Computed values

the gas-phase silylation MoCl5 + SiH2Cl2 → Mo(SiHCl2)Cl4 + HCl by r2SCAN-D4//ωB97X-D3(BJ) (ωB97X-V for some structures) (remark: not checked against measurements) → enthalpy barrier at 298 K with respect to the free reactants on the doublet potential energy surface 80.7 kJ/mol
a free-standing (001) film of 8 cation layers cut from polar orthorhombic (Pca21) HfO2, polar axis c, with 1 × (OH⁻ added on the positive face and H⁺ added on the negative face) per 26 Å² cell by r2SCAN+rVV10 (remark: not checked against measurements; sensitive to the arrangement of H; the k-mesh can miss a band edge) → χ (bulk CBM, P⁺ surface) 1.98 eV, electron affinity from the bulk CBM at the negative polar surface 1.69 eV
GeH2 on clean Cu(111), intact molecule, surface coverage 1.14 nm^-2 by rev-vdW-DF2 (remark: at best metastable, as a reacted form is lower in r2SCAN+rVV10) → shortest bond from adsorbate Ge to surface Cu 2.44 Å
Cl-passivated Si(001)-(2×1) with rebonded SB step edges, reaction SiH2(g) + Cl* → SiH2Cl* (insertion in a surface bond) at a surface Si atom that is rebonded to a step, A = 4.73 nm² per surface cell by RPBE//r2SCAN+rVV10 (remark: not checked against measurements; a structure isn't fully relaxed; other bonds change too; the product isn't quite the equation's) → reaction energy from separated reactants to product -0.70 eV